Calculated properties

Calculations on the elementary step SiClN(CH₃)₂* → SiN(CH₃)₂* + Cl* on the Si-terminated (210) surface of HfSi (cell with b < c < a) with optB88-vdW//rev-vdW-DF2 (remark: the same calculation in rev-vdW-DF2 missed its lab check) yield a forward activation barrier from the adsorbed reactant of 0.07 eV.